Calculated properties

With r2SCAN, we obtain for Al4Li2TaTi (#123) an average volume per atom of 15.3 Å³/atom.
With r2SCAN, we obtain for SiTiZr2(130) surface (#86) an electron work function of 3.34 eV.
Calculations on KBaCuTeO6 (Imm2) with HSE06 yield a calculated band-gap energy of 1.72 eV.
With r2SCAN, we obtain for Ge8MoSi8Sn15 (#5) a site magnetic moment (max.) of 1.31 μB, a μ_0M_s of 0.00 T and an energy advantage of parallel spin alignment over the best alternative arrangement of -11.4 meV per magnetic atom.
With r2SCAN, we obtain for InS3Zr2 (#187) a volumetric mass density of 5.26 g/cm^3, a cohesive energy Ec of 5.23 eV per atom and a density of states at the Fermi level of 0.628 per eV per atom.
Calculations on AsHf2Si2Te (#53) with r2SCAN yield a calculated band-gap energy of 0.00 eV.
With the study of adsorption in HSE06+D4 (starting from r2SCAN's structures), we obtain for Ca3CeNaO13V3(010) surface (#2) a ΔE_ads of H (HSE06-D4) of -1.47 eV.
With r2SCAN, we obtain for HfN2Ti2(011) surface (#71) an electron work function of 3.67 eV.
With r2SCAN, we obtain for Ti6CO2 (P-31m) a particle elongation (Gibbs–Wulff construction) of 1.02, a flatness of the Wulff construction of 1, a surface area fraction of the dominant form on the equilibrium crystal shape of 32 %, a Wulff-shape surface energy Σγ_hkl A_hkl/ΣA_hkl of 2.03 J/m², a formation energy ΔEf for a 5 nm crystallite of -1.343 eV per atom and an equilibrium morphology sphericity of 0.96.
Calculations on Mg7Zn2As2Te6 (P-4m2) with HSE06 yield a calculated band-gap energy of 0.88 eV.
With r2SCAN+rVV10, we obtain for CLaNaO4 (#62) a magnetization M of 0.00 Bohr magnetons per atom.
With r2SCAN+rVV10, we obtain for Se2Si (#122) a volumetric mass density of 4.03 g/cm^3, a formation energy with respect to competing phases of -500 meV per atom and a cohesive energy Ec of 3.91 eV per atom. Experiment gives Se2Si (phase not stated) a density of 3.665 g/cm³ and a cohesive energy of 3.61 eV per atom (heats of formation).
With r2SCAN, we obtain for BeNi4Ta(112) surface (#129) (NM calculation) a γ_surf of 2.70 J/m².
With r2SCAN, against HSE06's band edges, we obtain for hydrogen in an interstitial position (H_i) in BP (#160) a donor transition level below the conduction band minimum of 1.04 eV, an acceptor charge transition level referenced to the VBM of 1.03 eV, a min(ET − EV, EC − ET) for the deepest defect level of 1.03 eV and a H⁺ interstitial formation energy at the valence band edge of 2.38 eV.
With HSEsol, we obtain for Zn16Ge15BiSb31Te (P1) an average volume per atom of 28.3 Å³/atom.
Calculations on Al3Fe2 (#12) with r2SCAN, from the Fermi surface yield an average unscreened plasma frequency of 2.72 eV.
With r2SCAN, we obtain for O5W2 (#15) a volumetric mass density of 9.10 g/cm^3, a formation energy with respect to competing phases of 71 meV per atom, a cohesive energy Ec of 6.48 eV per atom and a density of states at the Fermi level of 0.38 per eV per atom.
With r2SCAN+rVV10, against HSE06's band edges, we obtain for Sb on Te's site in β-Al2Te3 (P21/c) an acceptor charge transition level referenced to the VBM of 1.39 eV, a min(ET − EV, EC − ET) for the deepest defect level of 1.06 eV, an acceptor PL peak energy of 0.88 eV and a classical capture barrier height in the configuration coordinate diagram of 1.08 eV.
With r2SCAN, we obtain for KO6W2 (#65) a volumetric mass density of 6.42 g/cm^3, a formation energy with respect to competing phases of 76 meV per atom, a cohesive energy Ec of 6.06 eV per atom and a density of states at the Fermi level of 0.13 per eV per atom.
With r2SCAN, we obtain for LaNRu2Si (#63) a formation energy from the elements of -0.83 eV per atom.
Calculations on Al2LiMg2O8V (#44) with r2SCAN+U yield a compression modulus of 99 GPa.
With r2SCAN, we obtain for AuN2Ta (#132) a formation energy from the elements of -0.27 eV per atom.
With r2SCAN, we obtain for As4V5 (#87) an average volume per atom of 15.4 Å³/atom.
With r2SCAN, we obtain for KPaS4Sc2 (#166) a volumetric mass density of 4.84 g/cm^3, a formation energy with respect to competing phases of 11 meV per atom, a cohesive energy Ec of 5.36 eV per atom and a density of states at the Fermi level of 0.35 per eV per atom.